surface dissociation step SiH3Cl* + * → SiH3* + Cl* on Co/Si-terminated CoSi2(110) by rev-vdW-DF2 (remark: not checked against measurements) => energy of reaction with all species adsorbed separately -0.94 eV
SiH2Cl2* → SiHCl2* + H* on the Si-terminated Mo3Si(110) surface by rev-vdW-DF2 (remark: not checked against measurements) => energy of reaction with all species adsorbed separately 0.22 eV
alpha-cristobalite SiO2 (101) surface, single silanol coverage 4.9 /nm², reaction O-SiMe3* + AlCl3 → O-AlCl2* + SiMe3Cl (inhibitor's displacement; following O-H* + SiMe3(NMe2) → O-SiMe3* + HNMe2; the grafted Si is bonded to one O of the surface), in-plane supercell area 1.63 nm² by r2SCAN+rVV10 (remark: not checked against measurements; other bonds change too) => reaction energy from separated reactants to separated products -0.87 eV, E_rxn with the gaseous product still adsorbed, relative to the separated reactants -1.47 eV, desorption energy of the volatile product 0.60 eV
reaction H2O* + O* → 2 OH* on Si-terminated PtSi(011) (axes b < a < c) by RPBE//rev-vdW-DF2 (remark: not checked against measurements; the surface itself rearranges) => energy of reaction with all species adsorbed separately -2.12 eV
otherwise clean Si0.5Ge0.5(001)-2×1 with its in-plane lattice constant fixed to that of Si (strain −2.0%), reaction Cl* + H* → HCl(g) (recombinative desorption) at the two atoms of one dimer (Si-Cl and Ge-H), in-plane supercell area 2.36 nm² by r2SCAN+rVV10 (remark: not checked against measurements; one random arrangement of the alloy) => ΔE to the non-interacting products (reaction energy) 2.50 eV, E_rxn, adsorbed final state, no desorption 2.36 eV, desorption energy of the volatile product 0.14 eV
breakdown of Mo(CH3)Cl3 already adsorbed on molybdenum (111) into MoCl3* and CH3* by optB88-vdW//rev-vdW-DF2 (remark: this method puts whole depositions too far uphill) => energy of reaction with all species adsorbed separately -0.66 eV
the reaction MoO2(NH2)* → MoO(NH2)* + O* on Mo/N-terminated β-Mo2N(001) by optB88-vdW//rev-vdW-DF2 (remark: this method puts whole depositions too far uphill) => energy of reaction with all species adsorbed separately 0.33 eV
reaction RhCp(CO)* → Rh(CO)* + (Cp)* on Al/Rh-terminated RhAl(110) by rev-vdW-DF2 (remark: this method puts whole depositions too far uphill) => energy of reaction with all species adsorbed separately 0.64 eV
hydroxylated monoclinic ZrO2(-111), with 4.5 bridging OH per nm², reaction Zr(NMe2)4 → Zr(NMe2)3* + NMe2* (Zr(NMe2)4 = tetrakis(dimethylamido)zirconium) at a full inhibitor layer of (dimethylamino)trimethylsilane (bound by SiMe3(NMe2) + H* → SiC3H9* + C2H7N; 3.0 per nm²), less one molecule per cell,, 1.33 nm² cell by ωB97M-V//r2SCAN+rVV10 (remark: not checked against measurements; other bonds change too) => ΔEr for forming the adsorbed products from the non-interacting reactants -1.90 eV
surface step Al(Me-amd)(C2H5)* → Al(C2H5)* + Me-amd* on the Al/Co-terminated CoAl(110) surface, Me-amd: N,N'-dimethylacetamidinate by optB88-vdW//rev-vdW-DF2 (remark: this method puts whole depositions too far uphill) => energy of reaction with all species adsorbed separately -0.06 eV
CCHCHCCHO* + O* → CCHCHCCO* + OH* on Rh(211) by r2SCAN+rVV10//rev-vdW-DF2 (remark: not checked against measurements; the slab's lower magnetic state isn't used) => energy of reaction with all species adsorbed separately -0.17 eV
amorphous Si3N4 with 4.3 NH2 and 4.3 NH per nm², reaction Ru(chd)(CO)3 → Ru(chd)(CO)2* + CO (Ru(chd)(CO)3 = tricarbonyl(1,3-cyclohexadiene)ruthenium) at a full inhibitor layer of butanal (bound by butanal → C4H8O*; 0.9 per nm²), 1.16 nm² cell by r2SCAN+rVV10 (remark: not checked against measurements; its edge-sharing tetrahedra may be unusually reactive; one patch of a glass that a learned potential made; the slab has a lower form) => ΔEr for forming the adsorbed products from the non-interacting reactants 0.20 eV, reaction energy from the separated reactants to the separated products 0.44 eV
*SiH3N(CH3)2 → *SiH2N(CH3)2 + *H on t-MoSi2(112) (tetragonal phase, Si-terminated) by rev-vdW-DF2 (remark: not checked against measurements) => energy of reaction with all species adsorbed separately -0.98 eV
bare Ru(0001), reaction HfCl4 → HfCl4* (between the inhibitors) at a full inhibitor layer of ethanol (bound by EtOH → C2H5O* + ½ H2; 5.7 per nm²), 1.57 nm² cell by optB88-vdW//r2SCAN+rVV10 (remark: not checked against measurements; the inhibitors move aside, over an unknown barrier) => ΔEr for forming the adsorbed products from the non-interacting reactants -1.71 eV
surface dissociation step SiFI3* + * → SiFI2* + I* on Co/Si-terminated CoSi(100) by r2SCAN+rVV10//rev-vdW-DF2 (remark: not checked against measurements; the slab's lower magnetic state isn't used) => energy of reaction with all species adsorbed separately -0.57 eV
the reaction SiF2N(CH3)2* → SiFN(CH3)2* + F* on Si-terminated tetragonal WSi2(112) by RPBE//rev-vdW-DF2 (remark: not checked against measurements) => energy of reaction with all species adsorbed separately 0.17 eV
CHC* → C2* + H* on the Si-terminated NiSi2(111) surface by optB88-vdW//rev-vdW-DF2 (remark: not checked against measurements) => energy of reaction with all species adsorbed separately 0.46 eV
amorphous TiO2 with 4.1 OH/nm², reaction [C4H9O3P]H* + MoCl5 → [C4H9O3P]MoCl4* + HCl at a full inhibitor layer of butylphosphonic acid (bound by BuPO3H2 + OH* → PC4H10O3* + H2O; 3.4 per nm²), less one molecule per cell,, in-plane cell area 1.46 nm² by rev-vdW-DF2//r2SCAN+rVV10 (remark: not checked against measurements; one patch of a glass that a learned potential made; the reference layer relaxed to a lower form) => reaction energy from the separated reactants to the separated products -0.25 eV
the reaction Ni(tmeda)Cl2* + SiH3* → Ni(tmeda)Cl* + SiH3Cl* on Ni-terminated δ-Ni2Si(100) (axes b < a < c), tmeda: tetramethylethylenediamine by RPBE//rev-vdW-DF2 (remark: this method puts whole depositions too far uphill) => energy of reaction with all species adsorbed separately -0.51 eV
amorphous Al2O3 with 7.2 OH/nm², reaction C2H5O* + H2 → C2H6O + H* at a full inhibitor layer of iodoethane (bound by EtI + H* → C2H5* + HI; 4.5 per nm²), in-plane cell area 1.11 nm² by HSE06-D3(BJ)//r2SCAN+rVV10 (remark: r2SCAN+rVV10 missed its lab check on layers' densities and losses; one patch of a glass that a learned potential made; the slab has a lower form) => ΔEr for forming the adsorbed products from the non-interacting reactants 1.42 eV, reaction energy from the separated reactants to the separated products 1.97 eV, ΔE_des (gaseous product) 0.55 eV
reaction cyclo[CH2CH2CH2CHCH]* → cyclo[CH2CH2CHCHCH]* + H* on Si-terminated TiSi(210) (axes b < c < a) by RPBE//rev-vdW-DF2 (remark: not checked against measurements) => energy of reaction with all species adsorbed separately 0.70 eV
surface reaction chain-C6(ads) → CCCC(ads) + C2(ads) on the (111) surface of NiSi terminated by Ni and Si, chain-C6: a chain of bare carbon atoms by RPBE//rev-vdW-DF2 (remark: not checked against measurements; the surface itself rearranges) => energy of reaction with all species adsorbed separately -0.41 eV
elementary step Al(CH3)2* + TiF4* → Al(CH3)2F* + TiF3* on Al-terminated Al3Ti(110) by rev-vdW-DF2 (remark: this method puts whole depositions too far uphill) => energy of reaction with all species adsorbed separately 0.45 eV
reaction Hf(HN(CH3)2)(NH2)* → Hf(NH2)* + HN(CH3)2* on Hf/N-terminated HfN(100) by RPBE//rev-vdW-DF2 (remark: this method puts whole depositions too far uphill; the program warned about an electronic state) => energy of reaction with all species adsorbed separately 0.41 eV
the reaction Ta((CH3)3CN)(N(CH3)2)3* → Ta(CH3C(CH2)(CH3)N)(N(CH3)2)3* + H* on Si-terminated TaSi2(10-12) by r2SCAN+rVV10//rev-vdW-DF2 (remark: this method puts whole depositions too far uphill) => energy of reaction with all species adsorbed separately -0.46 eV
fluorinated bixbyite In2O3(111) surface with 3.4 bridging F/nm², etch step HBr(g) → Br (on 3 In) + H (on 1 O) (HBr splitting its H-Br bond, starting over In and O), A_cell = 1.78 nm² by r2SCAN+rVV10 (remark: not checked against measurements) => reaction energy from separated reactants to product -2.02 eV
NiAl(110) bearing 1.1 Cl per nm² on the terrace, etch step *Ni + *Cl → NiCl(g) (the Ni is an adatom, and takes Cl from the terrace), 0.92 nm² slab cell by RPBE//r2SCAN+rVV10 (remark: not checked against measurements; another form of the site takes a further ligand with no barrier) => energy of reaction to the adsorbed products, desorption energy not included -0.58 eV
NH* → H* + N* on NH-precovered Ir(111) (7.8 NH/nm²), slab cell with a surface area of 1.03 nm² by RPBE//rev-vdW-DF2 (remark: not checked against measurements) => energy of reaction with all species adsorbed separately -0.02 eV
SiClI2* dissociation to SiClI* + I* over the Ru/Si-terminated CsCl-type RuSi(110) slab by optB88-vdW//rev-vdW-DF2 (remark: not checked against measurements) => energy of reaction with all species adsorbed separately 0.09 eV
reaction C6H6* → CHCHCHCHCHCH* on Cu(111) by optB88-vdW//rev-vdW-DF2 (remark: not checked against measurements) => energy of reaction with all species adsorbed separately 2.20 eV
CH3C(O)NC* + O* → CH2C(O)NC* + OH* on Ni(111) by r2SCAN+rVV10//rev-vdW-DF2 (remark: not checked against measurements) => energy of reaction with all species adsorbed separately 0.59 eV
hydroxylated monoclinic HfO2(-111) bearing 2.3 μ1-OH, 2.3 bridging OH and 2.3 H2O per nm², etch step HBr(g) → Br (on 1 Hf) + H (on 1 O) (HBr splitting its H-Br bond, starting over Hf and O), 1.31 nm² slab cell by RPBE//r2SCAN+rVV10 (remark: not checked against measurements) => reaction energy from the separated reactants to the product -0.75 eV, net energy change ΔE from infinitely separated reactants to the lowest-energy product structure found for the same dissociation (whether or not bonded as in the equation) -0.75 eV